1. AgLuFr2Br6 (I4/mmm), Br-site S, site fraction 1/18: DFT (r2SCAN) substitution energy 2.62 eV
2. Ga6Ni5 (C2/m): GAM density of states within about 0.4 eV of the Fermi level 0.415 states/eV per atom
3. AlCsF4 (P-62m), Al-site Si, site fraction 1/6: WC (remark: doubtful) net spin moment of the cell 0.332 μB, largest spin moment on one atom 0.019 μB
4. Pd2PtY3Mg3(10-10) surface (P-62m), 12.6 Å thin film: DFT (r2SCAN) mean distance to the nearest neighbour 2.808 Å, distance between the film's outermost nuclei 11.23 Å, shortest distance between two atoms 2.682 Å
5. Al3Y2Si2(100) surface (C2/m), 5.0 Å thin film: hybrid DFT (HSE06) (remark: doubtful) density of states within about 0.2 eV of the Fermi level 0.353 states/eV per atom
6. fluorite-type RaF2(110) surface, 4.5 Å thin film: DFT (r2SCAN) ionization potential 6.91 eV
7. Sn3In2Ni6Sb (Pmm2): hybrid DFT (HSE06) density of states within about 0.4 eV of the Fermi level 0.393 states/eV per atom
8. K2FrF3 (P-3m1), F-site Cl (next to 6 K), 8.33% Cl doping: hybrid DFT (HSE06) calculated widest gap near the Fermi level 6.524 eV, calculated gap between filled and empty levels 6.524 eV
9. HfBaAs2O8 (C2/m): HSE06+BSE binding energy of the lowest direct exciton 1.250 eV, energy of the lowest bright exciton 4.902 eV, refractive index at 589 nm with excitons 1.842
10. CoBaSe2O8 (R-3), neutral F at an interstitial site, 36-site supercell, all Δμ = 0 relative to the elemental phases: DFT (r2SCAN) formation energy -0.29 eV
11. ZrPt4Hg3Au (Fmm2): r²SCAN-L (remark: doubtful: it includes the strain energy of another functional's geometry) energy of mixing from ZrPt4Au4 and ZrPt4Hg4 in the I4/mmm structure -2.502 meV/atom
12. Cs2MoOCl5 (I4mm), (100) surface, 10.7 Å film: HSE12s net magnetic moment 0.11 μB per atom
13. NiHfY (P4/nmm), neutral Y monovacancy, 24-site supercell, all Δμ = 0 relative to the elemental phases: hybrid DFT (HSE06) (remark: doubtful: it includes the strain energy of another functional's geometry) formation energy 3.06 eV
14. Pd2Mo (R-3m): hybrid DFT (HSE06) calculated band gap 0.00 eV
15. NiMg2Si(10-10) surface (P63/mmc), 7.1 Å thin film: r²SCAN+rVV10 work function 3.57 eV
16. Ca2MnO4 (Pbam), (010) surface, 13.9 Å film: PBEsol+U net magnetic moment 0.43 μB per atom
17. BiCuSrS3(010) surface (P21/m), 7.9 Å thin film: PBEsol+D3(BJ) (remark: doubtful: it includes the strain energy of another functional's geometry) surface energy 0.98 J/m²
18. ordered Si0.5Sn0.5 (C2): vdW-DF3-opt1 calculated smallest direct gap 0.570 eV
19. Nb8V (I4/mmm): DFT (r2SCAN) density of states within about 0.4 eV of the Fermi level 1.394 states/eV per atom
20. IrLa4O7 (C2/m): GAM density of states within about 0.4 eV of the Fermi level 0.230 states/eV per atom
21. Na3InCl6 (R3), neutral Cl interstitial, 30-atom cell: DFT (r2SCAN) (remark: doubtful) calculated widest gap near the Fermi level 2.424 eV
22. BaIr2Sn2 (Fddd): DFT-PBEsol volume 24.6 Å³ per atom
23. Sc2Sb2Se3Te3 (Cm), freestanding sheet, 2-layer slab: rVV10 cleavage energy 0.50 J/m²
24. PtCoF6 (R-3): hybrid DFT (HSE06) calculated widest gap near the Fermi level 3.213 eV, calculated gap between filled and empty levels 3.213 eV, largest spin moment on one atom 2.774 μB